* Co4AgAl5 [P4/mmm]: DFT-HSE06 (remark: doubtful: it includes the strain energy of another functional's geometry) formation energy -0.36 eV per atom
* (001) RuRh2 surface [I4/mmm], film 17.0 angstroms in thickness: DFT (LDA) density of states within about 0.2 eV of the Fermi level 1.115 states/eV per atom
* CoNb2Se6 [C2/m]: r²SCAN+rVV10 density 6.131 g/cm³, mean distance to the nearest neighbour 2.446 Å, lattice constant a 12.68 Å, lattice constant b 3.356 Å, lattice constant c 10.41 Å, β of the conventional cell 118.4 °
* (010) InGa2PSb2 surface [Cm], film 4.2 angstroms in thickness: DFT-HSE06 surface energy 0.39 J/m²
* (001) K2TlCl3 surface [Immm], film 20.0 angstroms in thickness: HISS (remark: doubtful: it includes the strain energy of another functional's geometry) surface energy 0.26 J/m²
* Ge5Si4C [Cm], neutral native Si interstitial (Si_i), 30-atom supercell, referenced to the pure elements: r²SCAN+SOC (remark: doubtful: it includes the strain energy of another functional's geometry) formation energy -1.14 eV
* Ta2W3S10 [Cm]: DFT-r2SCAN (remark: doubtful: it includes the strain energy of another functional's geometry) formation energy -1.03 eV per atom
* MgHf3Pd12 [P4/mmm], substitutional Au on the Pd site (Au_Pd) (site 1 of 5), 1 out of 24: DFT-r2SCAN (remark: doubtful) density of states within about 0.4 eV of the Fermi level 0.265 states/eV per atom
* (11-20) Mg2Zn3Se2Te3 surface [R3m], film 6.4 angstroms in thickness: EV93 electron affinity 2.93 eV
* (001) Cs2CaF4 surface [I4/mmm], film 7.4 angstroms in thickness: DFT-HSE06 surface energy 0.13 J/m²
* NbW2S5Te [Cm]: r²SCAN+D3(BJ) formation energy -0.93 eV per atom
* (110) TiAgZnIn surface [P4mm], film 4.2 angstroms in thickness: PBEsol+DMFT calculated band gap 0.00 eV
* W2RuPt [I4/mmm]: DFT-HSE06 density of states within about 0.4 eV of the Fermi level 0.357 states/eV per atom
* (001) NaHF2 surface [Pnnm], film 8.6 angstroms in thickness: DFT-r2SCAN electron affinity 0.80 eV
* hexagonal InGaO3 [P63/mmc], substitutional Re on the Ga site (Re_Ga), 25% Re substitution: DFT-r2SCAN lattice constant a 3.349 Å, lattice constant c 12.19 Å, mean distance from the doped site to its 5 nearest neighbours 2.002 Å, change in volume per atom 2.247 %
* Ba6O5F [C2/m], P substituting for O (site 2 of 3), 1 in 15: DFT-PBEsol substitution energy 3.89 eV
* (110) Ir2InGa surface [P4/mmm], film 6.3 angstroms in thickness: DFT-HSE06 work function 4.65 eV
* Sc4FeBi [C2/c], (001) surface, 10.3 Å film: DFT-HSE06 (remark: doubtful: it includes the strain energy of another functional's geometry) surface energy 1.33 J/m²
* (010) TiCo6Al5 surface [Cmmm], film 18.1 angstroms in thickness: DFT-PBEsol work function 4.96 eV
* (001) AgAl surface [P21/m], film 19.9 angstroms in thickness: PET-OMat-S (machine-learned potential) surface energy 0.86 J/m²
* (110) W8Mo surface [I4/mmm], film 13.4 angstroms in thickness: DFT-HSE06 density of states within about 0.2 eV of the Fermi level 0.509 states/eV per atom
* Ca2PtPd3Ga4 [P-4m2], neutral Ca-on-Pd antisite defect (Ca_Pd) (5-fold site), 30-atom supercell, referenced to the pure elements: DFT-PBEsol formation energy 2.34 eV
* PtBiSb [P213]: DFT-r2SCAN lattice constant a 6.638 Å
* SrPtZn [Pnma], (010) surface, 4.4 Å film: DFT-r2SCAN density of states within about 0.2 eV of the Fermi level 0.246 states/eV per atom